Calculated properties

compound  symmetry  system  method  remark  result  experiment
h-GaTe  -  2D sheet, layer count 2  r²SCAN+D3(BJ)  -  cleavage energy 0.25 J/m²  -
WO3  Cmmm, #65  neutral oxygen-site vacancy (VO) (site 2 of 2), W-rich chemical potentials, 32 atoms per supercell, biaxial ε∥ = +0.75% in (110)  PBE  doubtful: it includes the strain energy of another functional's geometry  defect formation energy -0.32 eV  -
chalcopyrite CuGaSe2  I-42d, #122  -  PBE  -  calculated band gap 0.27 eV  band gap 1.68 eV (chalcopyrite, 300 K)
WMoSi4  -  (100) film, about 8 Å thick ({001} on the underlying tetragonal axes), with As for the outermost Si  PBEsol  -  mean distance to the nearest neighbour 2.613 Å; height between the outermost atoms 6.770 Å; distance from a replaced site to the nearest atom of the rest of the film 2.673 Å  -
Al3PAs2  Cm, #8  -  GFN1-xTB (tight binding)  -  volume 21.5 Å³ per atom  -
BaSrNb2O6  I4/mmm, #139  -  PBEsol  -  density of states within about 0.4 eV of the Fermi level 0.239 states/eV per atom  -
Ge3Si  R3m, #160  (11-20) slab, 9.9 Å thick hydrogen-passivated film  PBEsol  -  calculated smallest direct gap 0.945 eV  -
Ta2WPtSi3Ge  Pm, #6  -  PBE  -  energy of formation -0.14 eV per atom  -
Ti2N2ClBr  Pmm2  S substituting for Br, 1 in 4  PBE+D3(BJ)  doubtful  net spin moment of the cell 0.389 μB; largest spin moment on one atom 0.148 μB  -
In2Ga2As3Sb  R3m, #160  (11-20) slab, 10.6 Å thick film  PET-MAD-S 1.6 (machine-learned potential)  -  surface energy 0.55 J/m²  -
inverse spinel Mg2SnO4  Imma, #74  -  PBE  -  lattice constant a 6.119 Å; lattice constant b 6.289 Å; lattice constant c 8.696 Å  -
β-Si3N4  -  oxygen at the nitrogen position (ON) (site 1 of 2), 12.5% O-doped  PBEsol  -  lattice constant a 7.744 Å; lattice constant c 2.896 Å; mean distance from the doped site to its 3 nearest neighbours 1.821 Å; change in volume per atom 2.554 %  -